formula; space group; theory; remark; conduction-band effective mass [m0]
SrCaSc2P2O2; Pm; DFT (PBEsol); -; 1.05
Cs2SiCl5Br; I4mm; DFT (PBEsol); -; 0.61
strontium aluminum niobate; I4/m; DFT-LDA; -; 0.87
Mg2BeHgTe4; P-42m; DFT-LDA; doubtful; 0.11
NaHTe; P2_1/m; DFT (PBEsol); -; 0.48
CsLiZrBr4Cl2; C2; DFT (PBEsol); doubtful; 3.04
AlPSe4; I-4; DFT (PBEsol); -; 0.53
AsNbO4; I4_1/a; r2SCAN meta-GGA; -; 0.76
Mg2ZnSn3O6; Fmm2; DFT (PBEsol); -; 0.30
Cu2Al2TeSeS2; P1; HISS; -; 0.27
TlAsSe2; R3m; r²SCAN+SOC; doubtful; 0.22
Sr2MgBN3; P4/mmm; PBEsol+SOC; -; 0.17
InGa4AlP6; P3m1; r²SCAN+SOC; doubtful; 0.35
ZrGeO4; Cmmm; rSCAN; -; 0.40
PbBe4SSe4; I-4m2; r2SCAN meta-GGA; doubtful; 1.97
Ca3Ga2As4; C2/c; HSE06 hybrid DFT; -; 0.34